Ta₂NbSb (space group Ama2, No. 40); MACE-MPA-0 (machine-learned potential); polycrystalline transverse sound velocity: 2.548 km s⁻¹; Debye temperature from elastic wave velocities: 321.8 K
Si5Ge3 (space group P-43m); GFN1-xTB (tight binding); polycrystalline transverse sound velocity: 3.549 km s⁻¹; Debye temperature from elastic wave velocities: 414.9 K
In₂Al₂AsSb₃ (space group Pm, No. 6); PET-OMAD-S (machine-learned potential); polycrystalline transverse sound velocity: 2.100 km s⁻¹; Debye temperature from elastic wave velocities: 224.9 K
ordered Hf₀.₂₅Zr₀.₇₅N (space group Pm3̄m, No. 221); r²SCAN; polycrystalline transverse sound velocity: 4.288 km s⁻¹; Debye temperature from elastic wave velocities: 620.5 K